Nb4 Ni1 Sn2 Ti1 (space group #140)
functional: r²SCAN
crystal density: 8.40 g/cm^3
cohesive energy: 5.46 eV/atom
density of states at the Fermi level: 0.588 per eV per atom

BaLu2Rh6 (space group P-3m1)
functional: GGA-PBE
crystal density: 11.03 g/cm^3
formation energy ΔE<sub>cp</sub> relative to the most competing phases: -5 meV/atom
cohesive energy: 5.48 eV/atom
density of states at the Fermi level: 0.70 per eV per atom

Br6 Cd2 Sr1 (space group #12)
functional: rev-vdW-DF2
crystal density: 4.65 g/cm^3
formation energy ΔE<sub>cp</sub> relative to the most competing phases: 31 meV/atom

cubic antiperovskite Ca<sub>3</sub>SiO
functional: r²SCAN
crystal density: 2.64 g/cm^3
formation energy ΔE<sub>cp</sub> relative to the most competing phases: -25 meV/atom
cohesive energy: 4.39 eV/atom

NdPS (space group Pnma)
functional: r²SCAN
crystal density: 5.20 g/cm^3
formation energy ΔE<sub>cp</sub> relative to the most competing phases: -61 meV/atom

RhAgZn2 (space group P4/mmm)
functional: r²SCAN
crystal density: 9.97 g/cm^3
formation energy ΔE<sub>cp</sub> relative to the most competing phases: 41 meV/atom
cohesive energy: 3.09 eV/atom
density of states at the Fermi level: 0.20 per eV per atom

Al2 Eu1 Ge2 (space group #164)
functional: r²SCAN
crystal density: 5.27 g/cm^3
cohesive energy: 3.94 eV/atom
density of states at the Fermi level: 0.27 per eV per atom

Cu3 Ga1 Hg1 S4 (space group #8)
functional: r²SCAN
crystal density: 5.70 g/cm^3
formation energy ΔE<sub>cp</sub> relative to the most competing phases: 97 meV/atom
cohesive energy: 3.34 eV/atom

tetragonal zirconium dihydride
functional: r²SCAN
crystal density: 5.64 g/cm^3
cohesive energy: 4.09 eV/atom
density of states at the Fermi level: 0.184 per eV per atom
experimental value: density = 5.61 g/cm³ (fct), cohesive energy = 4.19 eV per atom

sodium orthovanadate (Na<sub>3</sub>VO<sub>4</sub>) (space group #42), nonmagnetic calculation
functional: r²SCAN+U
crystal density: 2.93 g/cm^3
experimental value: Na3VO4 (cubic): density = 2.722 g/cm³

Te4 Zr5 (space group #87)
functional: r²SCAN+rVV10
crystal density: 7.12 g/cm^3
formation energy ΔE<sub>cp</sub> relative to the most competing phases: -7 meV/atom
cohesive energy: 5.42 eV/atom
density of states at the Fermi level: 0.62 per eV per atom

Pr1 Rb1 Se2 (space group #166)
functional: r²SCAN+rVV10
crystal density: 4.86 g/cm^3
formation energy ΔE<sub>cp</sub> relative to the most competing phases: -153 meV/atom

ThPa9 (space group P4/nmm)
functional: GGA-PBEsol
crystal density: 15.91 g/cm^3
density of states at the Fermi level: 2.45 per eV per atom

schafarzikite-type zinc antimonite
functional: r²SCAN+rVV10
crystal density: 5.82 g/cm^3
formation energy ΔE<sub>cp</sub> relative to the most competing phases: -10 meV/atom
cohesive energy: 4.19 eV/atom

BaHgO2 (space group R-3m)
functional: r²SCAN
crystal density: 6.44 g/cm^3
formation energy ΔE<sub>cp</sub> relative to the most competing phases: -171 meV/atom
cohesive energy: 3.82 eV/atom

Br3 Cu2 Rb1 (space group #63)
functional: r²SCAN+rVV10
crystal density: 4.62 g/cm^3
formation energy ΔE<sub>cp</sub> relative to the most competing phases: 5 meV/atom
cohesive energy: 3.15 eV/atom

chalcopyrite zinc silicon phosphide
functional: r²SCAN+rVV10
crystal density: 3.44 g/cm^3
formation energy ΔE<sub>cp</sub> relative to the most competing phases: -161 meV/atom
cohesive energy: 3.79 eV/atom
experimental value: density = 3.39 g/cm³ (X-ray)

zirconium diphosphide (ZrP<sub>2</sub>) (space group #62)
functional: r²SCAN
crystal density: 5.03 g/cm^3
cohesive energy: 5.24 eV/atom
density of states at the Fermi level: 0.13 per eV per atom
experimental value: density = 5.098 g/cm³ (X-ray)

thorium tungstate (ThW<sub>2</sub>O<sub>8</sub>) (space group #82)
functional: rev-vdW-DF2
crystal density: 7.55 g/cm^3
formation energy ΔE<sub>cp</sub> relative to the most competing phases: 56 meV/atom

Hg2Br2ClF (space group Cm)
functional: r²SCAN+rVV10
crystal density: 6.52 g/cm^3
formation energy ΔE<sub>cp</sub> relative to the most competing phases: 44 meV/atom
cohesive energy: 1.96 eV/atom

Ac1 O4 Pa1 (space group #166)
functional: r²SCAN+rVV10
crystal density: 9.54 g/cm^3
formation energy ΔE<sub>cp</sub> relative to the most competing phases: 76 meV/atom
cohesive energy: 7.60 eV/atom

Ir2 Pt1 Rh2 (space group #12)
functional: r²SCAN
crystal density: 18.37 g/cm^3
cohesive energy: 6.16 eV/atom
density of states at the Fermi level: 1.148 per eV per atom

Ga1 Rh1 Sr1 (space group #139)
functional: r²SCAN+rVV10
crystal density: 6.25 g/cm^3
formation energy ΔE<sub>cp</sub> relative to the most competing phases: 99 meV/atom
cohesive energy: 4.18 eV/atom
density of states at the Fermi level: 0.57 per eV per atom

CuRuTa2S4 (space group P-1)
functional: r²SCAN
crystal density: 7.47 g/cm^3
formation energy ΔE<sub>cp</sub> relative to the most competing phases: 137 meV/atom
cohesive energy: 5.56 eV/atom
density of states at the Fermi level: 0.31 per eV per atom